Computed values

Task: estimate the r2SCAN meta-GGA result for Pd on Hf's site in monoclinic HfO2 (P21/c) (net spin 1 μB at charge -3 and 0 μB at charge -4) (remark: it has rearranged away from the named sites; a lower electronic state was found; the host also self-traps holes; such energies were too low in their lab check).
Answer: E$_{em}$^vert (h⁺ capture, initial q = -4) 2.08 eV